DFT results

We ran rev-vdW-DF2 on NiCp(NO) adsorbed on Ni-terminated δ-Ni2Si(100) (axes b < a < c) precovered with 5.7 CH3 per nm² (1.05 nm² cell) (remark: the layer rearranges into a higher form than its reference, and a lower one may exist) and found that its shortest Ni(adsorbate)–Ni(surface) bond length is 2.36 Å, its smallest bond length between Ni of the adsorbate and Si of the surface is 2.47 Å, its smallest bond length between C of the adsorbate and Ni of the surface is 2.11 Å, its smallest bond length between N of the adsorbate and Ni of the surface is 1.77 Å, its d_max(Ni-C) within the adsorbate is 2.25 Å and its maximum C–C bond distance in the adsorbate is 1.45 Å.